Calculated properties

Compound & Space group & Case & Theory & Electronic DOS in a window of about ±0.2 eV centered on the Fermi energy [states/eV per atom] \\
\hline
MgHf$_3$C & Pm-3m & in the MgTi$_3$C lattice & HISS+SOC & 0.276 \\